First-principles data

We ran r2SCAN on LaAl2Ge2 in P-3m1 and found that its density of states within about 0.2 eV of the Fermi energy is 0.340 states/eV per atom.
We ran PBE on the (010) surface of ordered Zr₀.₅Ti₀.₅Si₂ in P2₁/m (7.3 Å thick) and found that its density of states within about 0.2 eV of the Fermi energy is 0.447 states/eV per atom.